formula; case; method; remark; result
the gas-phase reaction SiH3(NiPr2) + NH3 → SiH3(NH2) + HNiPr2; -; PBE0-D3(BJ); -; "imaginary frequency of the transition state (absolute value) 1260 1/cm; d_TS(N-H), breaking bond 1.335 angstrom; d_TS(Si-N), breaking bond 1.894 angstrom; TS N-H bond distance (bond being made) 1.242 angstrom; TS Si-N bond distance (bond being made) 2.052 angstrom"
gaseous AlMe(PH3); name: methyl(phosphine)aluminium; binary-encounter-Bethe (BEB) theory on Hartree-Fock orbitals with an ωB97M-V threshold; not checked against measurements; "total ionization cross section at an incident electron energy of 50 eV 12.2 Å²; total ionization cross section at an incident electron energy of 70 eV 12.0 Å²; total ionization cross section at an incident electron energy of 100 eV 11.0 Å²; total ionization cross section at an incident electron energy of 200 eV 8.05 Å²; total ionization cross section at an incident electron energy of 500 eV 4.44 Å²; total ionization cross section at an incident electron energy of 1000 eV 2.62 Å²"